Simulation summary

compound, case, functional, remark, result
N dangling bond (backed by two Si) near the interface of Si₃N₄ on the polar faces of GaN, "5.5 Å into the amorphous Si3N4 from interface 1, the Ga face, (0001), of GaN against Si3N4, total charge 0, reaction: N• + H2 → N-H + H", hybrid DFT (HSE06), "one path at one site in one model; an end point may not be fully relaxed; more than one step, with one saddle converged; not checked against measurements", ΔE‡ (forward) 0.06 eV
oxygen atom at a regular site near the amorphous HfO₂/amorphous In₃GaZn₂O₈ interface, "2.8 Å into the amorphous In3GaZn2O8 from interface 2, total charge +1, reaction: O-H → H on another O, sought towards the channel's middle", DFT (r2SCAN), one path at one site in one model; an end point may not be fully relaxed; the start is hardly a minimum; not checked against measurements, ΔE‡ (forward) 0.01 eV
SiO₂/Si₀.₇₅Ge₀.₂₅(001) strained to Si, "Si dangling bond (backed by two Si and one Ge, a centre of the Pb family) near the interface, 0.9 Å into the Si0.75Ge0.25 from interface 1, total charge 0, reaction: Si• + H2 → Si-H + H", LC-ωPBE, "one path at one site in one model; the released atom ends up bonded, not free; the same calculation in HSE06 missed its lab check", ΔE‡ (forward) 0.99 eV
an O vacancy near the interface of amorphous HfO2 on amorphous InGa3Zn2O8, "5.5 Å into the amorphous HfO2 from interface 2, total charge 0, reaction: the O vacancy + H2 → 2 H on its cations", RPBE, "one path at one site in one model; the start was held apart, and is no minimum; the H2 is bound to the site; may include a change elsewhere in the stack; more than one step, with one saddle converged; a lower spin state wasn't relaxed; not checked against measurements", ΔE‡ (forward) 0.18 eV
a Si dangling bond (backed by three C) near the interface of SiO2 on 4H-SiC(11-20), "0.8 Å into the 4H-SiC from interface 2, total charge 0, reaction: Si-H → H in one of that atom's back bonds", hybrid DFT (HSE06), one path at one site in one model; this method missed its lab check, "ΔE‡ (forward) 3.43 eV; reverse barrier 0.21 eV; reaction energy, ΔE 3.23 eV"
a regular O atom near the interface of amorphous Al2O3 on amorphous In3GaZn2O8, "2.0 Å into the amorphous Al2O3 from interface 1, total charge +1, reaction: O-H → H on another O, sought towards the channel's middle", hybrid DFT (HSE06), one path at one site in one model; not checked against measurements, "ΔE‡ (forward) 1.83 eV; reverse barrier 1.06 eV; reaction energy, ΔE 0.78 eV"
"three-coordinated Si defect (2 × Si, 1 × O neighbors) near the interface of Si(001) with SiO₂", "1.2 Å into the Si from interface 1, total charge -1, reaction: Si-H → bare Si + H in a nearby bond", DFT (r2SCAN), "one path at one site in one model; a carrier stays in the bands, so the reacting atoms have another charge; the same calculation in HSE06 missed its lab check", "ΔE‡ (forward) 2.85 eV; reverse barrier 0.53 eV; reaction energy, ΔE 2.32 eV"
an O vacancy near the interface of amorphous HfO2 on amorphous Al2O3, "1.9 Å into the amorphous HfO2 from interface 1, total charge 0, reaction: the O vacancy + H2 → 2 H on its cations", RPBE, one path at one site in one model; not checked against measurements, "ΔE‡ (forward) 0.09 eV; reverse barrier 1.22 eV; reaction energy, ΔE -1.13 eV"